Calculations on the B–Sn complex (B$_{Si}$–Sn$_{Si}$) in diamond cubic silicon (charge -1, C3v symmetry) with r²SCAN yield a B–Si separation averaged over 3 neighbours of the defect's boron atom (64-site supercell, single-k-point sampling) of 2.060 Å and a net spin magnetic moment of 0 Bohr magnetons.